DFT results

| Compound | Method | Remark | Result |
|---|---|---|---|
| tetragonal HfO$_2$ (101) covered by monoclinic TaSe$_3$ (10$\bar{1}$) | r2SCAN+rVV10 | this method failed a lab check: work of separation | interface separation energy 0.322 J m-2 |
| P4/nmm TaMoN(001) on Fm-3m TiC(100) | r2SCAN+rVV10 | - | interface separation energy 4.40 J m-2; shortest distance across the interface 2.16 Å; Φ(TaMoN) − Φ(TiC) -1.78 eV |
| tetragonal CuInS$_2$ (103) covered by cubic Rb$_2$Se (111), fit 2 | r2SCAN+rVV10 | - | interface separation energy 0.594 J m-2; shortest distance across the interface 2.56 Å; interface dipole Δ -2.68 eV |
| Ima2 Ba2In2O5(100) on Amm2 BaTiO3(010) | r2SCAN+rVV10 | - | interface separation energy 1.86 J m-2; shortest distance across the interface 1.93 Å; interface dipole Δ 0.530 eV |
| cubic GaSb (110) covered by cubic AcH$_2$ (110) | r2SCAN+rVV10 | this method failed a lab check: work of separation | interface separation energy 1.76 J m-2 |
| fcc Pt (100) covered by rock-salt ErAs (100) | r2SCAN+rVV10 | - | interface separation energy 3.23 J m-2; shortest distance across the interface 2.72 Å; Φ(ErAs) − Φ(Pt) -1.72 eV |
| ilmenite-type CaSnO$_3$ (01$\bar{1}$2) covered by trigonal La$_2$O$_2$Se (01$\bar{1}$1) | r2SCAN+rVV10 | - | interface separation energy 1.13 J m-2; shortest distance across the interface 2.09 Å; interface dipole Δ -0.0680 eV |
| Fm-3m AgBr(110) on R-3 CaSnO3(10-14), fit 3 | r2SCAN+rVV10 | - | interface separation energy 0.977 J m-2; shortest distance across the interface 2.20 Å; interface dipole Δ 0.408 eV |